DFT results

formula	space group	case	theory	remark	result
Bi4CN35	P1	-	MS-PBEl	-	largest local spin magnetic moment μ_spin 0.369 μB
Ta3NbP4	Pmm2	neutral P vacancy (site 3 of 4), 32-atom cell, from the pure elements	r²SCAN+rVV10	doubtful: it includes the strain energy of another functional's geometry	E_form 4.71 eV
MgIn2Po4	I-42m	(101) surface, 5.7 Å film	HISS	-	ionisation energy 5.82 eV
Au3 Nb1	P4/mmm, #123	Ag substituting for Au (next to 8 Au and 4 Nb), on 1 of 24 sublattice sites	PET-OMAD-S (machine-learned potential)	-	substitution energy 0.44 eV
wurtzite CdO (11-20) surface	P6_3mc, #186	14.5 Å thick	HSE06	-	CBM depth below vacuum 4.94 eV
Co4 Ge4 Nb1 Zr1	Cmmm, #65	-	PET-OMat-S (machine-learned potential)	-	isotropic shear modulus μ (Hill approximation) 66.81 GPa; isotropic Young's modulus in the Voigt–Reuss–Hill (VRH) scheme 176.4 GPa; frequency of the highest optical mode at Γ in the computed cell 353.5 cm^-1; excess enthalpy over a mechanical mixture of I4/mmm Co2ZrGe2 and I4/mmm Co2NbGe2 -1.881 meV per atom; Poisson's ratio (Voigt–Reuss–Hill average) 0.320; longitudinal wave speed c_L in a polycrystal 5.553 km s⁻¹
Ba1 H2 I2 O7	C2/c, #15	S substituting for O (site 4 of 4), on 1 of 14 sublattice sites	LDA	-	theoretical largest E_g near the Fermi energy 2.610 eV; theoretical electronic gap between occupied and empty levels 2.610 eV
C3 Ge1 Si3 Sn1	P1, #1	N substituting for C (site 6 of 6), on 1 of 12 sublattice sites	r²SCAN+SOC	-	average DOS within approximately ±0.4 eV of the Fermi level 0.142 states/eV per atom
Al1 N1 Zr3 (110) surface	Cmcm, #63	9.6 Å thick	HSE06	-	theoretical energy band gap 0.00 eV
Ga4 In4 S1 Se7	Cm, #8	-	r²SCAN+D3(BJ)	-	theoretical largest E_g near the Fermi energy 0.794 eV; theoretical electronic gap between occupied and empty levels 0.794 eV
Ta2 Te3	P2_1/m, #11	two-dimensional (2D) nanosheet, 1-layer-thick film	rVV10	-	cleaving energy 0.45 J m⁻²
CoTi2Se4	-	(110) film, about 10 Å thick, with S for the outermost Se	optPBE-vdW	-	average DOS within approximately ±0.2 eV of the Fermi level 0.562 states/eV per atom; spin polarization around the Fermi energy -22.42 %; largest local spin magnetic moment μ_spin 0.911 μB
Ag4 Al1 Zn5 (110) surface	P4/mmm, #123	5.9 Å thick	HSE06	doubtful	average DOS within approximately ±0.2 eV of the Fermi level 0.290 states/eV per atom
N4 Nb1 Ta2 V1 (11-20) surface	P-6m2, #187	5.8 Å thick	HSE06	doubtful	theoretical energy band gap 0.00 eV
Co1 Ga1 Hf1 Ni1 (110) surface	F-43m, #216	6.3 Å thick	HSE06	doubtful: it includes the strain energy of another functional's geometry	surface formation energy 2.14 J m⁻²
Au1 Sb1 Sn3 (001) surface	P2_1/c, #14	5.9 Å thick	PBEsol+D3(BJ)	-	theoretical energy band gap 0.00 eV
B2 Fe4 Nb1 (100) surface	Cmmm, #65	5.0 Å thick	HSE12s	-	average DOS within approximately ±0.2 eV of the Fermi level 0.405 states/eV per atom; spin polarization around the Fermi energy 14.55 %; largest local spin magnetic moment μ_spin 3.314 μB
O4 Sn2 Ti1	P4_2/mbc, #135	Cu substituting for Sn, on 1 of 8 sublattice sites	DD-r²SCANH	doubtful	cell spin magnetic moment 0.000 μB; largest local spin magnetic moment μ_spin 0.268 μB
Fe2CoPt2Ni3	P4mm	neutral Fe vacancy (next to 8 Ni and 4 Pt), 32-atom cell, from the pure elements	PET-OMat-S (machine-learned potential)	-	E_form 1.64 eV
Hf2 S5 Se3 Sn1 Zr1	P1, #1	-	r²SCAN+rVV10	-	average volume per atom 24.4 Å³/atom
ordered ZnS0.125Se0.875	P3m1, #156	neutral Se vacancy defect (site 5 of 7), vs. pure elements, 48 atoms/cell	r2SCAN	-	E_form 4.03 eV
Cu4 Hf1 Zn4	I4/mmm, #139	Li substituting for Zn, on 1 of 12 sublattice sites	r2SCAN	-	average DOS within approximately ±0.4 eV of the Fermi level 0.302 states/eV per atom
O4 Sb1 V1	I4_1md, #109	neutral vanadium vacancy defect, vs. pure elements, 24 atoms/cell	PBEsol	-	E_form 4.92 eV
Ba1 Ga2 Ni1 (10-10) surface	R-3m, #166	7.2 Å thick	r2SCAN	-	work function φ 3.24 eV